First-principles data

crystal  symmetry  functional  avg. Bader vol. (Al) [Å^3]  avg. Bader vol. (C) [Å^3]  avg. Bader vol. (H) [Å^3]  avg. Bader vol. (Te) [Å^3]  avg. Bader vol. (Cl) [Å^3]
C2H6AlCl3Te  Pbcm  r2SCAN+rVV10  5.2  12.1  6.2  35.1  34.4